Ni8MnRh15O32 (space group P1) was studied in r2SCAN+U, where its formation energy equals -1.05 eV per atom. Co3 Fe13 (space group P4/mmm) was studied in DFT-r2SCAN, where its magnetic moment equals 2.48 μB per atom. Within G0W0@r2SCAN, Ga2 Mg2 S2 Se3 (space group P-3m1) (start: r²SCAN) is found to have a least direct gap by G0W0 from r2SCAN of 2.20 eV and an excess of the least direct gap over the band gap by G0W0 from r2SCAN of 0.00 eV. Within r2SCAN+rVV10, As3 Sc4 Se1 (space group Cmmm) (remark: 100% if the elements aren't told apart) is found to have a share of the equilibrium shape on its main form of face of 67 %. Within r2SCAN+rVV10, Be3 Te4 Zn1 (space group R3m) is found to have a calculated band gap of 2.04 eV. the Cu3 H2 Mo2 O10(001) surface (space group P-1) was studied in r2SCAN+U, where its surface energy equals 0.40 J/m². Within r2SCAN+rVV10, Cu1 Pb3 Y5 (space group P63/mcm) is found to have a density of 7.81 g/cm³, an energy above competing phases of 22 meV/atom, a cohesive energy of 4.57 eV/atom and a states at Fermi level of 0.65 per eV per atom. Within DFT-r2SCAN, Sr7Ge3O2 (space group Cmmm) is found to have a density of 4.52 g/cm³, an energy above competing phases of 129 meV/atom, a cohesive energy of 3.81 eV/atom and a states at Fermi level of 0.15 per eV per atom. Cu1 Pt15 Se16 (space group Fmmm) was studied in DFT-r2SCAN, where its density equals 10.20 g/cm³, its energy above competing phases equals 33 meV/atom and its cohesive energy equals 4.41 eV/atom. Within DFT-r2SCAN, the (010) surface of In2Ga3P3S3 (space group Pmm2) is found to have a surface energy of 0.53 J/m². Within rev-vdW-DF2, Cu1 Sr1 (space group P63/mmc) is found to have a calculated band gap of 0.00 eV. O33 Pb27 Pd1 Ti2 (space group P1) was studied in r2SCAN+rVV10, where its bulk modulus equals 33 GPa. Within r2SCAN+rVV10, A15 Nb3Ir is found to have a bulk modulus of 239 GPa. The (01-11) surface of TiTaN (space group P3m1) was studied in DFT-r2SCAN, where its adsorption energy of H by r2SCAN equals -1.32 eV, its adsorption energy of OH by r2SCAN equals -2.353 eV and its adsorption energy of H less that of OH by r2SCAN equals 1.03 eV. As16 Bi1 Mg7 Zn16 (space group C2/m) was studied in r2SCANh, where its formation energy equals -0.39 eV per atom. Si3 Sr2 Zn1 (space group Fmmm) was studied in DFT-r2SCAN, where its formation energy equals -0.51 eV per atom.